detailed balance with unit sticking on rev-vdW-DF2 predicts that RuCp2 adsorbed on Ru(0001) (remark: this method missed its lab check on binding energies) has a log10(k_des/s⁻¹) at 200 °C of 4.0, a log10(k_des/s⁻¹) at 300 °C of 6.1 and a log10(k_des/s⁻¹) at 400 °C of 7.4.
detailed balance with unit sticking on r2SCAN+rVV10//rev-vdW-DF2 gives Mo(321) with adsorbed MoO2Br (remark: the same calculation in rev-vdW-DF2 missed its lab check on binding energies; some starts fell apart, so it may be short-lived) a log10(k_des/s⁻¹) at 200 °C of -57.9, a log10(k_des/s⁻¹) at 300 °C of -44.6 and a log10(k_des/s⁻¹) at 400 °C of -35.2.
detailed balance with unit sticking on RPBE//rev-vdW-DF2 predicts that CH3CCH adsorbed on the (110) facet of tetragonal-phase MoSi2 terminated by molybdenum and silicon (remark: the same calculation in rev-vdW-DF2 missed its lab check on binding energies) has a log10(k_des/s⁻¹) at 200 °C of -3.1, a log10(k_des/s⁻¹) at 300 °C of 0.6 and a log10(k_des/s⁻¹) at 400 °C of 3.1.
detailed balance with unit sticking on rev-vdW-DF2 gives atomic Br adsorbed on Si-terminated C54-TiSi2(111) (remark: this method missed its lab check on binding energies) a log10(k_des/s⁻¹) at 200 °C of -16.2, a log10(k_des/s⁻¹) at 300 °C of -11.0 and a log10(k_des/s⁻¹) at 400 °C of -7.3.
detailed balance with unit sticking on optB88-vdW//rev-vdW-DF2 predicts that HBr adsorbed on Si-terminated tetragonal WSi2(112) (remark: the same calculation in rev-vdW-DF2 missed its lab check on binding energies) has a log10(k_des/s⁻¹) at 200 °C of 11.1, a log10(k_des/s⁻¹) at 300 °C of 11.6 and a log10(k_des/s⁻¹) at 400 °C of 11.9.
detailed balance with unit sticking on r2SCAN+rVV10//rev-vdW-DF2 gives CpH adsorbed on Al-terminated Al3Ta(110) (remark: the same calculation in rev-vdW-DF2 missed its lab check on binding energies) a log10(k_des/s⁻¹) at 200 °C of 8.5, a log10(k_des/s⁻¹) at 300 °C of 10.0 and a log10(k_des/s⁻¹) at 400 °C of 11.0.
detailed balance with unit sticking on optB88-vdW//rev-vdW-DF2 predicts that W(110) with adsorbed NO (remark: the same calculation in rev-vdW-DF2 missed its lab check on binding energies; some starts fell apart, so it may be short-lived) has a log10(k_des/s⁻¹) at 200 °C of -22.3, a log10(k_des/s⁻¹) at 300 °C of -15.4 and a log10(k_des/s⁻¹) at 400 °C of -10.7.
detailed balance with unit sticking on optB88-vdW//rev-vdW-DF2 predicts that Rh(111) with adsorbed SiO (remark: the same calculation in rev-vdW-DF2 missed its lab check on binding energies) has a log10(k_des/s⁻¹) at 200 °C of -13.4, a log10(k_des/s⁻¹) at 300 °C of -8.3 and a log10(k_des/s⁻¹) at 400 °C of -4.8.